formula	space group	case	functional	remark	surface energy [J/m2]	experiment
hexagonal GeNi6P2(11-23)	P-62c	non-spin-polarized	DFT (LDA)	-	1.63	-
orthorhombic Mo2P(100)	Pnnm	-	DFT (r2SCAN)	-	2.09	-
BiTa8Nb7O40	Cm	(111) surface	DFT (r2SCAN)	may be polar	0.87	-
trigonal As7Ho2Rh12(02-21)	P-3	-	DFT (r2SCAN)	-	1.45	-
Cs6PdI4	R-3c	(12-32) surface	r²SCAN+rVV10	-	0.19	-
rhombohedral C13Ti3W10(10-11)	R-3m	-	DFT (r2SCAN)	-	3.70	-
cubic AlF6Rh(100)	Fm-3m	-	DFT (r2SCAN)	-	0.71	-
monoclinic O7Sc3Y2(101)	C2/m	-	DFT (r2SCAN)	-	1.38	-
half-Heusler RuTeZr(110)	-	-	r²SCAN+rVV10	-	1.65	-
Cu4Mg4NiO9	Imm2	(501) surface	DFT (r2SCAN)	may be polar	0.97	-
orthorhombic CrCuO4(011)	Cmcm	-	r²SCAN+U	-	0.56	-
hexagonal HfMn4Ta(0001)	P-6m2	-	DFT (r2SCAN)	-	2.52	-
monoclinic N2O7Ti(110)	C2/c	-	r²SCAN+U+rVV10	-	0.13	-
monoclinic N2TiZn(203)	P2_1	-	r²SCAN+rVV10	-	1.81	-
tetragonal BeMgP4Sn2(103)	I-4	-	DFT (r2SCAN)	may be polar	0.91	-
monoclinic AsIn4P2Sb(100)	Pc	-	r²SCAN+rVV10	-	0.64	-
cubic Al2LiRu(210)	Fm-3m	-	DFT (r2SCAN)	-	1.74	-
triclinic B7Nb4O24Rb4Sb(100)	P1	-	DFT (r2SCAN)	-	0.30	-
Sr4Zn2Ta2O11	Cm	(11-1) surface	DFT (r2SCAN)	may be polar	1.49	-
trigonal C2Y3(0001)	P-3m1	-	r²SCAN+rVV10	-	0.67	-
monoclinic MoO4Zn(111)	-	-	r²SCAN+U+rVV10	-	0.84	-
tetragonal Al17Pt9Zn(411)	I-4m2	-	DFT (r2SCAN)	-	1.45	-
orthorhombic LaNi4Ru(110)	Cmmm	-	DFT (r2SCAN)	-	1.77	-
tetragonal AlInMgS4(210)	P4_122	-	r²SCAN+rVV10	-	0.75	-
monoclinic Al2MgO4(001)	P2/c	-	DFT (r2SCAN)	-	1.84	Al2MgO4 (spinel, Fd-3m): mean surface energy 1.8 J/m² (surface enthalpy, average over faces, derived indirectly, oxide melt solution calorimetry)
monoclinic Ca7N6Sr2(010)	Cm	-	DFT (r2SCAN)	-	1.02	-
Al15Ti8IrO40	P1	(1-10) surface	DFT (r2SCAN)	-	1.17	-
La15CuO24	I4/m	(111) surface	DFT (r2SCAN)	-	0.84	-
Ba3Lu4O9	R3	(02-27) surface	DFT (r2SCAN)	-	1.08	-
Mg4Pd7Bi	P4/nmm	(001) surface	DFT (PBEsol)	-	0.24	-
triclinic CaHf15O31(001)	P1	-	DFT (r2SCAN)	-	1.28	-
Sr3Sn4Se	I4/mcm	(310) surface	r²SCAN+rVV10	-	0.73	-